single gas-phase pair of neutral He and Pb atoms, lowest electronic state found, unrestricted calculation
functional: scalar-relativistic r2SCAN
⟨S^2⟩ at 0.35 Å separation: 2.01
⟨S^2⟩ at 0.4 Å separation: 2.01
⟨S^2⟩ at 0.45 Å separation: 2.01
⟨S^2⟩ at 0.5 Å separation: 2.01
⟨S^2⟩ at 0.6 Å separation: 2.01
⟨S^2⟩ at 0.7 Å separation: 2.01

bare Ru(0001) surface, H2O adsorbed on a full inhibitor layer of butanal (bound by butanal → C4H7O* + ½ H2; 3.8 per nm²), 1.57 nm² supercell
functional: RPBE//r2SCAN+rVV10
remark: r2SCAN+rVV10 missed its lab check on layers' densities and losses; includes a rearrangement of the surface
molecular adsorption energy (negative if bound): 0.45 eV

first intermediate in the aqueous cleavage of the B-N bond of B(OH)2-NHBH2 (a cluster model of boron nitride) by H3PO4, 3 further explicit waters, etchant at 1 mol/L, associative path; at this point: adduct
functional: B3LYP-D4/C-PCM
r(B–N_leaving): 1.528 Å

gas-phase reaction SiH3(vinyl) → SiH4 + C2H2
functional: CCSD(T)//PBE0-D3(BJ)
remark: not checked against measurements
ΔrH(298 K): 166.5 kJ/mol